Calculated properties

When hole transport in Pt2 S3 (#166) is calculated with r²SCAN + spin-orbit coupling (remark: The undoped crystal's own electrons and holes change the coefficient by 10 μV/K or more up to 10²¹ per cm³ at 300 K, up to 10²¹ at 600 K and up to 10²¹ at 900 K, and the second set's often at heavier doping and lower temperature too. Those values hang on the overlap, and on giving electrons and holes the same relaxation time. r2SCAN can close a real gap. HSE06 gives these bands no gap), the thermoelectric power at 300 K and a carrier density of 1e+18 cm⁻³ is 9 μV/K, the thermoelectric power at 300 K and a carrier density of 1e+19 cm⁻³ is 9 μV/K, the thermoelectric power at 300 K and a carrier density of 1e+20 cm⁻³ is 9 μV/K and the thermoelectric power at 300 K and a carrier density of 1e+21 cm⁻³ is 8 μV/K. We ran r²SCAN + spin-orbit coupling on holes in B20 CoSi (P213) (remark: The undoped crystal's own electrons and holes change the coefficient by 10 μV/K or more up to 10²¹ per cm³ at 300 K, up to 10²¹ at 600 K and up to 10²¹ at 900 K, and the second set's often at heavier doping and lower temperature too. Those values, of which some even have their sign reversed, hang on the overlap, and on giving electrons and holes the same relaxation time. HSE06 gives these bands no gap) and found that its thermoelectric power at 300 K and a carrier density of 1e+18 cm⁻³ is 10 μV/K, its thermoelectric power at 300 K and a carrier density of 1e+19 cm⁻³ is 11 μV/K, its thermoelectric power at 300 K and a carrier density of 1e+20 cm⁻³ is 21 μV/K and its thermoelectric power at 300 K and a carrier density of 1e+21 cm⁻³ is 73 μV/K.